Computed values

crystal  system  theory  remark  result
Sb on Ta's site in amorphous Ta4N  mean over sites  RPBE on r2SCAN geometries  not checked against measurements; a learned potential made the glass; some hops differ from the host atom's; only 2 sites gave a value; sites were chosen for an easy hop of the host's atom  Eb(solute–V_Ta), neighbouring pair, positive for attraction 0.29 eV
Li on Ta's site in amorphous Ta50N32O18  mean over sites  r2SCAN meta-GGA  not checked against measurements; a learned potential made the glass; sites were chosen for an easy hop of the host's atom  Eb(solute–V_Ta), neighbouring pair, positive for attraction -0.34 eV; vacancy-mechanism activation energy referenced to Ta self-diffusion, ΔEm − Eb with Eb positive for attraction -0.89 eV